First-principles data

Crystal, Space group, Case, Functional, Remark, ne − no, experiment
Li₂HfN₂, "P3̄m1, #164", -, GGA-PBE, doubtful, -0.539, -
ScInN2, R-3m, +1.6% biaxial strain in the (0001) plane, GGA-PBEsol, doubtful, -0.124, -
titania, "P6₂22, #180", -, GGA-PBEsol, doubtful, 0.036, "TiO2 (rutile, P42/mnm): size of the birefringence = 0.287 (at 589 nm)"
Ba₃CaH₈, "Pm3̄m, #221", -, GGA-PBE, -, 0.000, -